| compound | space group | method | Hill shear modulus [GPa] | Hill-averaged Young's modulus [GPa] | ΔH$_{mix}$ relative to CuAlTe$_2$ (I$\bar{4}$2d) and AgAlTe$_2$ (I$\bar{4}$2d) [meV per atom] | Hill-averaged Poisson ratio | polycrystalline longitudinal sound velocity [km s⁻¹] | v$_t$ (polycrystal) [km s⁻¹] |
|---|---|---|---|---|---|---|---|---|
| CuAgAl$_2$Te$_4$ | I$\bar{4}$ | HSE | 21.55 | 55.98 | 5.96 | 0.299 | 3.786 | 2.027 |